Simulation summary

## underdense amorphous InGaZnO₄ of density 5.53 g/cm³, In atom (bonded to 6 O; 2.81 Å from the defect) at interstitial H (charge +1; as a hydroxyl; nearest metals Zn at 2.5 Å, Zn at 2.5 Å, In at 2.8 Å, Zn at 3.4 Å and In at 3.5 Å)
r²SCAN results
remark: not checked against measurements; a learned potential made the glass; without the cell's charged background, about 0.2 eV higher per unit of positive charge; with the core hole its sign may differ
initial-state In 1s binding-energy shift (relative to its element's mean in the defect-free film): -0.34 eV
initial-state In 1s binding-energy shift (relative to the same atom without the defect): 0.35 eV